Calculated properties

With r²SCAN, we obtain for substitutional C on Si site 4 (3 Ti and 3 Si neighbors) in layer 1 of the a-Ti0.50Si0.50/Si interface (sample 13) a ΔV on dopant incorporation of -24.4 Å3, a residual energy E_res after removing the dopant of -0.0096 eV and an abs(ΔV) remaining after removal of the dopant of 11 Å3.